(001)Si/SiO2 structure (model no. 4), Si atom (bonded to 3 O at 1.62 to 1.64 Å and 1 Si at 2.36 Å; 1.1 Å into the amorphous SiO2 from the interface) in a stack / r²SCAN ΔSCF on HSE06 geometries (remark: atoms' shifts narrowly missed their lab check; one small model of the interface; the frozen core made Si's shifts 12% too large in test molecules; includes this model's interface dipole) / Si 2p XPS peak shift towards higher binding energy from the average position inside the elemental silicon 2.71 eV